Computed values

When La4GeAsSe2 (No. 74) (ordered Imma structure with 46% unlike-atom pairs) is calculated with DFT (r2SCAN), the E_form is -1.92 eV per atom.

We ran hybrid DFT (HSE06) on InSnBi (No. 8) (remark: doubtful: it includes the strain energy of another functional's geometry) and found that its E_form is 0.10 eV per atom.

We ran DFT-PBEsol on TiNb3C2P2 (P3m1) and found that its E_form is -0.98 eV per atom.

We ran DFT (r2SCAN) on AuSn (No. 71) (remark: doubtful: it relaxed to a cell whose proportions differ from the given one's by over 8%) and found that its E_form is -0.09 eV per atom. In experiments on AuSn (hexagonal, P63/mmc), the formation enthalpy is -30.5 kJ/mol, or -0.158 eV/atom (298 K).

When ZrMoS2Te2 (No. 156) is calculated with rev-vdW-DF2, the E_form is -0.82 eV per atom.

When K2NaUF6 (No. 225) is calculated with DFT-PBEsol, the E_form is -2.87 eV per atom.

When bismuth diselenide (No. 166) is calculated with rVV10, the E_form is -0.14 eV per atom.

When Hf6Bi2P (No. 189) is calculated with hybrid DFT (HSE06) (remark: doubtful: it includes the strain energy of another functional's geometry), the E_form is -0.52 eV per atom.